crystal & symmetry & method & result \\
\hline
Ba5NiPd3Cu & P63mc & r2SCAN meta-GGA & magnetic moment 0.00 μB per atom \\
ThTeS & Pnma, No. 62 & r2SCAN+rVV10 & volume 26.3 Å³ per atom \\